Simulation summary

## orthorhombic IrZnSbS2 (Pca2_1, #29)
the Wannier-Mott model (on r2SCAN's masses and permittivity) results
remark: by the Wannier-Mott model
computed exciton binding energy included in the optical gap: 0.06 eV

## 2H-AlP
the Wannier-Mott model (on r2SCAN's masses and permittivity) results
remark: by the Wannier-Mott model
computed exciton binding energy included in the optical gap: 0.04 eV